According to LAK on r2SCAN geometries, a Zn atom (bonded to 4 O and 1 H; to 4 O without the defect; 2.22 Å from the defect) at interstitial H (charge -1; as H on metal; nearest metals Zn at 1.7 Å, Zn at 1.8 Å, Zn at 2.2 Å, Zn at 2.7 Å and Zn at 2.7 Å) in amorphous In-Zn-O with In:Zn = 1:5 (remark: such values missed their lab check; a learned potential made the glass; usually not the lowest form at this charge; the sign means little, as η is near 1) has a ⁶⁷Zn C_Q of 14.8 MHz.